## wurtzite GaN [P63mc, no. 186], Li–Sc complex (Li_Ga–Sc_Ga), charge -1, spin 1/2, about C1 symmetry
HSE06 results
sum of Ga atomic spin populations: -0.02 electrons
sum of Li atomic spin populations: 0.02 electrons
sum of N atomic spin populations: 0.99 electrons
sum of Sc atomic spin populations: 0.00 electrons

## β-Ga2O3 [C2/m, no. 12], Li–Si complex (Li_Ga–Si_Ga), charge 0, spin 1/2, on the Ga site with 4 O at a mean 1.84 Å and the Ga site with 4 O at a mean 1.84 Å, about C1 symmetry
DD-PBE0 on HSE06 geometries results
sum of Ga atomic spin populations: -0.02 electrons
sum of Li atomic spin populations: 0.00 electrons
sum of O atomic spin populations: 1.02 electrons
sum of Si atomic spin populations: 0.00 electrons

## zinc-blende GaP [F-43m], N on P's site next to a vacancy of P, charge 0, spin 1/2, about C1 symmetry
PBEsol on HSE06 geometries results
remark: this charge is never the stable one
sum of Ga atomic spin populations: 0.61 electrons
sum of N atomic spin populations: 0.07 electrons
sum of P atomic spin populations: 0.32 electrons